Compound; Space group; System; Method; Remark; Unstable stacking fault energy (relaxed only along the normal) [mJ/m²]
AlN (aluminium nitride); F-43m, No. 216; γ-line for a rigid shift of 1/2[110] on the (001) plane, interlayer distance across the slip plane: 1.09 Å; HSE06 on r²SCAN geometries; not checked against measurements; 5530